First-principles data

According to HSE06 hybrid DFT, interstitial Au in alpha-quartz SiO2 in P3221 (in its lowest form at each charge) (remark: a doubtful state; not checked against measurements) has a defect relaxation volume in charge state -1 at EF = E_VBM of 50.5 Å^3, a relaxation volume in charge state -1 with the Fermi level at the conduction band minimum of 33.6 Å^3, a rate of change of the formation energy with equibiaxial tensile strain in (001), charge -1, Fermi level at the top of the valence band of -258 meV/%, a strain sensitivity of the defect formation energy under [100] uniaxial tensile stress, signed minimum over orientations (q = -1, Fermi level at VBM) of -131 meV/% and a max ∂E_form/∂ε for [100] uniaxial stress, tension positive, maximum taken over orientations, charge state q = -1, εF = VBM of -117 meV/%.